Calculations on NiPdTe2 (space group P-1) with DFT-r2SCAN yield a reflectivity (450 nm) of 42 %, a reflectivity (550 nm) of 53 %, a reflectivity (633 nm) of 60 % and a reflectivity (650 nm) of 61 %.

With DFT-r2SCAN, we obtain for Ba2Ga7Ni (space group No. 115) a σ_abs/V for a small spherical nanoparticle in water at λ = 400–700 nm of 15 μm²/μm³ and a σ_abs/V for a small spherical nanoparticle in water at λ = 700–1350 nm of 5.4 μm²/μm³.